Calculated properties

| compound | space group | case | method | remark | result |
|---|---|---|---|---|---|
| ScSe2 | P-1, triclinic | isolated sheet, number of layers: 3 | r2SCAN | - | calculated Eg 1.59 eV |
| Zn7MgO8 | C2, monoclinic | neutral zinc vacancy (V_Zn) (site 3 of 4), supercell size: 32 atoms | HSE06 | - | calculated max. energy gap near EF 1.892 eV; calculated energy separation between the highest filled and lowest empty states 0.251 eV; M_tot per cell 2 μB; maximum local spin moment 0.591 μB |
| Ni3Si | P6_3/mmc, hexagonal | substitutional platinum on the nickel site (Pt_Ni), substitution level 1/18 | SOGGA11 | doubtful: it includes the strain energy of another functional's geometry | substitutional energy -0.34 eV |
| AgSr2 | Pnma, orthorhombic | - | LDA | doubtful: it includes the strain energy of another functional's geometry | heat of formation -0.16 eV atom⁻¹ |
| (101)-oriented NiTa4P surface | P4/mcc, tetragonal | film 3.8 angstroms in thickness | HSEsol | - | E_vac − EF 4.11 eV |
| W2Mo2NbCrC6 | Cm | - | PBEsol | doubtful: it relaxed to a cell whose proportions differ from the given one's by over 8% | bulk modulus B 361 GPa |
| In2Al2As3Sb | P3m1 | S substituting for Sb, 1 in 4 | N12 | - | substitutional energy -0.28 eV |
| Cu4W3NbTi4 | I4mm, tetragonal | - | PET-OMat-S (machine-learned potential) | - | bulk modulus B 165 GPa |
| Sn6GaBa2 | Fm-3m, cubic | substitutional silicon on the gallium site (Si_Ga), substitution level 1/4 | SCAN+rVV10 | doubtful: it includes the strain energy of another functional's geometry | substitutional energy 1.03 eV |
| Bi4Sc5Te | I4/m, tetragonal | neutral oxygen interstitial (O_i), 30-atom supercell, referenced to the pure elements | N12 | doubtful: it includes the strain energy of another functional's geometry | formation enthalpy -2.88 eV |
| ThCr2Si2-type Co2LaSi2 | - | substitutional platinum on the cobalt site (Pt_Co), substitution level 1/10 | OFR2 | - | electronic DOS in a window of about ±0.4 eV centered on the Fermi energy 0.770 states/eV per atom |
| 4H-SnS2 | P63mc | As substituting for Sn, 1 in 8 | HSE06 | - | calculated energy separation between the highest filled and lowest empty states 0.000 eV |
| InZn3Sr2Ge4 | P-4m2, tetragonal | substitutional silicon on the germanium site (Si_Ge) (site 3 of 3), dopant: Si, 12.5% | MN15-L | doubtful: the k-mesh, or the interpolation on it, may be too coarse | electronic DOS in a window of about ±0.4 eV centered on the Fermi energy 0.166 states/eV per atom |
| AlGa3N3As | Pm, monoclinic | - | LDA | - | V/N 13.4 Å³ per atom |
| C40 CrSi2 | - | substitutional vanadium on the silicon site, substitution level 1/18 | r2SCAN | - | calculated energy separation between the highest filled and lowest empty states 0.000 eV |
| Zn7S6Te | Cm, monoclinic | - | HSE06 | - | calculated max. energy gap near EF 2.012 eV; calculated energy separation between the highest filled and lowest empty states 2.012 eV |
| (100)-oriented CuAuCaGe2 surface | I-4m2, tetragonal | film 10.6 angstroms in thickness | r2SCAN | - | E_vac − EF 4.15 eV |
| AlGa5P3Sb3 | Pmm2, orthorhombic | neutral phosphorus vacancy (V_P) (site 2 of 3), supercell size: 24 atoms | HSE06 | - | calculated energy separation between the highest filled and lowest empty states 0.000 eV |
| Nb5Se2 | I4/mmm, tetragonal | isolated sheet, 1 layer thick | MS-B86bl | - | E_vac − EF 3.91 eV |
| Al2SbAs | Cmmm, orthorhombic | - | PET-OMAD-S (machine-learned potential) | - | V/N 27.2 Å³ per atom |
| AlFe2Mn | F-43m, cubic | neutral manganese vacancy (V_Mn), supercell size: 32 atoms | r2SCAN | - | average nearest-neighbor outward relaxation at the defect site -0.183 Å; maximum change in position of a host atom 0.360 Å |
| SnHf3S4Se4 | P3m1, trigonal | substitutional bromine on the sulfur site (Br_S) (site 2 of 4), substitution level 1/12 | rev-vdW-DF2 | doubtful | M_tot per cell 0.465 μB; maximum local spin moment 0.082 μB |
| Ti3Te | Pm-3n, cubic | - | r2SCAN | - | a-axis lattice constant 5.181 Å; mass per unit volume 6.478 g/cm3; average nearest-neighbor distance 2.667 Å; Te–neighbour distance averaged over the 12 closest atoms 2.896 Å |
| CrZnSnSe4 | Imma, orthorhombic | substitutional gallium on the tin site (Ga_Sn), substitution level 1/4 | MACE-MPA-0 (machine-learned potential) | - | substitutional energy -0.49 eV |